| Crystal | System | Method | Remark | Result |
|---|---|---|---|---|
| (2×2)-O/Ru(0001) (0.25 ML, hcp hollow) | F atom (bonded to 2 Ru of the surface) of reacted CF2 (split into CF (on Ru) and F (on Ru)), surface coverage 0.99 nm⁻² | PBEsol ΔSCF on r²SCAN+rVV10 geometries | its lab check passed, but had no case like this; other products may be lower | F 1s binding energy (referenced to the Fermi level, calibrated to one measured line) 682.98 eV |
| p(2×2)-O/Ir(111) (0.25 ML, fcc hollow) | F atom (bonded to Ir of the surface; one of 2 alike) of reacted F2 (split into 2 × F (on Ir)), surface coverage 0.98 nm⁻² | RPBE ΔSCF on r²SCAN+rVV10 geometries | its lab check passed, but had no case like this; other products may be lower | F 1s binding energy (referenced to the Fermi level, calibrated to one measured line) 681.92 eV |
| Si(100)-(2×1), with one F on each dimer atom | surface F atom (bonded to Al of the adsorbate; 1.0 Å below the adsorbate-free surface's top heavy atom) beside reacted AlMe3 (split into C2H6AlF (with F from the slab, on F) and CH3 (on Si)), coverage 0.85 per nm² | r²SCAN ΔSCF on r²SCAN+rVV10 geometries | its lab check passed, but had no case like this; other products may be lower | F 1s BE (vs. E_vac of the adsorbate-free surface, one-point calibration to experiment) 690.68 eV |
| amorphous Al2O3 with 7.2 F atoms/nm² | F atom (bonded to W; one of 3 alike) of intact adsorbed WF6, surface coverage 0.90 nm⁻² | HSE06 ΔSCF on r²SCAN+rVV10 geometries | its lab check passed, but had no case like this; one small patch, and a learned potential made the glass; the surface is metastable, as it has a lower form; a bond of the surface opens; less sure, as electrons probably drifted into a level that the hole pulls down | F 1s BE (vs. E_vac of the adsorbate-free surface, one-point calibration to experiment) 692.48 eV |
| clean (111) surface of rhodium | F atom (bonded to 3 Rh of the surface; one of 2 alike) of reacted F2 (split into 2 × F (on Rh)), surface coverage 1.01 nm⁻² | r²SCAN ΔSCF on r²SCAN+rVV10 geometries | its lab check passed, but had no case like this; other products may be lower | F 1s binding energy (referenced to the Fermi level, calibrated to one measured line) 682.70 eV |
| bare NiSi(010), in the setting Pnma, whose b is the shortest axis | F atom (in F5Mo; bonded to Mo, and to Ni of the surface) of reacted MoF6 (split into F4Mo (on Ni and Si) and 2 × F (on Si)), coverage 0.89 per nm² | RPBE ΔSCF on r²SCAN+rVV10 geometries | its lab check passed, but had no case like this; the thin slab distorts; the surface is metastable, as it has a lower form; other products may be lower | F 1s binding energy (referenced to the Fermi level, calibrated to one measured line) 683.98 eV |
| clean m-HfO2(001) | F atom (in F5W; bonded to W, and to Hf of the surface; F-W 1.93 Å, F-surface Hf 2.39 Å) of reacted WF6 (split into F5OW (with O from the slab, on Hf) and F (on Hf)), surface coverage 0.95 nm⁻² | HSE06 ΔSCF on r²SCAN+rVV10 geometries | its lab check passed, but had no case like this; the surface is metastable, as it has a lower form; other products may be lower | F 1s BE (vs. E_vac of the adsorbate-free surface, one-point calibration to experiment) 692.41 eV |
| a-SiO2 with CH3 bonded to surface Si at 4.1 groups/nm² | F atom (bonded to Si of the surface) of reacted hexafluorobutadiene (split into C5H3F5 (with CH3 from the slab, with no bond to the surface) and F (on Si)), surface coverage 0.69 nm⁻² | PBEsol ΔSCF on r²SCAN+rVV10 geometries | its lab check passed, but had no case like this; one small patch, and a learned potential made the glass; other products may be lower | F 1s BE (vs. E_vac of the adsorbate-free surface, one-point calibration to experiment) 692.27 eV |
| gaseous sulfur tetrafluoride (SF4) | F atom (bonded to S; F-S 1.66 Å; one of 2 alike), isolated molecule | r²SCAN ΔSCF on r²SCAN+rVV10 geometries | - | F 1s binding energy (referenced to the vacuum level, calibrated to one measured line) 692.80 eV; E_B(F 1s) − E_B(F 1s, F bonded to H in HF gas) -1.51 eV; F 1s XPS shift due to initial-state effects, relative to H-bound F in HF vapor 0.58 eV; final-state term of ΔBE(F 1s) vs. gas-phase HF (reference F bonded to H) -2.09 eV |
| pristine C54 TiSi2(001) | F atom (bonded to Ti of the surface; one of 3 alike) of reacted SF6 (split into F3S (on Si) and 3 × F (on Ti)), surface coverage 0.64 nm⁻² | RPBE ΔSCF on r²SCAN+rVV10 geometries | its lab check passed, but had no case like this; the thin slab distorts; the surface is metastable, as it has a lower form; other products may be lower | F 1s binding energy (referenced to the Fermi level, calibrated to one measured line) 683.76 eV |
| amorphous InGaZnO4 bearing 6.9 OH groups per square nanometer | F atom (bonded to C; one of 2 alike) of intact adsorbed CF2, surface coverage 0.86 nm⁻² | r²SCAN ΔSCF on r²SCAN+rVV10 geometries | its lab check passed, but had no case like this; one small patch, and a learned potential made the glass; the surface is metastable, as it has a lower form; a bond of the surface opens | F 1s BE (vs. E_vac of the adsorbate-free surface, one-point calibration to experiment) 691.30 eV |
| bare Cu(111) | F atom (bonded to 3 Cu of the surface) of adsorbed atomic F, coverage 1.14 per nm² | RPBE ΔSCF on r²SCAN+rVV10 geometries | its lab check passed, but had no case like this | F 1s binding energy (referenced to the Fermi level, calibrated to one measured line) 683.08 eV |